DFT results

D019 Co<sub>3</sub>W
functional: DFT (r2SCAN)
total magnetic moment per atom: 0.00 Bohr magnetons per atom

La<sub>3</sub>O<sub>14</sub>Sb<sub>3</sub>Sr<sub>2</sub> [R-3m, rhombohedral], no spin
functional: DFT (r2SCAN)
average volume per atom: 14.5 Å³/atom